Calculated properties

4H-SiC [P63mc], Sc on Si's site next to interstitial C, in its lowest form at each charge | r2SCAN (remark: not checked against measurements) | E(0/-) - E_VBM: 1.69 eV | ∂(ε(0/-1) − E_VBM)/∂P: 1 meV/GPa | ∂(E_CBM − ε(0/-1))/∂P: 2 meV/GPa